formula, space group, case, method, remark, "equilibrium E_a for Ru-vacancy-assisted diffusion from the ground-state site, Ru-rich [eV]", "Q (V_Al mechanism, equilibrium, Ru-rich, from the most stable site) [eV]", "Q (V_Ru mechanism, equilibrium, Al-rich, from the most stable site) [eV]", "equilibrium E_a for Al-vacancy-assisted diffusion from the ground-state site, Al-rich [eV]"
Ru2Al3, I4/mmm, "La dissolved, rich limits set by the pure elements or spontaneous vacancies, ignoring other compounds", PBEsol on r2SCAN geometries, the same calculation in r2SCAN missed its lab check, 7.04, 2.97, 3.12, 4.63